Computed values

formula & case & theory & result \\
\hline
isolated neutral Ca–Pd atom pair & lowest electronic state found, unrestricted calculation & scalar-relativistic r²SCAN & ⟨S**2⟩ at r = 0.6 Å 2.01; ⟨S**2⟩ at r = 0.7 Å 0.00; ⟨S**2⟩ at r = 0.8 Å 0.00; ⟨S**2⟩ at r = 0.9 Å 0.00; ⟨S**2⟩ at r = 1 Å 0.00; ⟨S**2⟩ at r = 1.1 Å 0.00 \\
isolated neutral Ar–Zn atom pair & lowest electronic state found, unrestricted calculation & scalar-relativistic r²SCAN & ⟨S**2⟩ at r = 0.2 Å 2.01; ⟨S**2⟩ at r = 0.25 Å 0.00; ⟨S**2⟩ at r = 0.3 Å 0.00; ⟨S**2⟩ at r = 0.35 Å 0.00; ⟨S**2⟩ at r = 0.4 Å 2.01; ⟨S**2⟩ at r = 0.45 Å 2.02 \\
an isolated pair of neutral Cr and Ta atoms & lowest electronic state found, spin-unrestricted & scalar-relativistic r²SCAN & ⟨S**2⟩ at r = 0.3 Å 3.76; ⟨S**2⟩ at r = 0.35 Å 3.76; ⟨S**2⟩ at r = 0.4 Å 3.76; ⟨S**2⟩ at r = 0.45 Å 0.76; ⟨S**2⟩ at r = 0.5 Å 0.75; ⟨S**2⟩ at r = 0.6 Å 0.75 \\
isolated neutral Be–V atom pair & lowest electronic state found, unrestricted calculation & scalar-relativistic r²SCAN & ⟨S**2⟩ at r = 0.07 Å 3.75; ⟨S**2⟩ at r = 0.1 Å 3.75; ⟨S**2⟩ at r = 0.125 Å 3.75; ⟨S**2⟩ at r = 0.15 Å 3.75; ⟨S**2⟩ at r = 0.2 Å 1.39; ⟨S**2⟩ at r = 0.25 Å 0.75 \\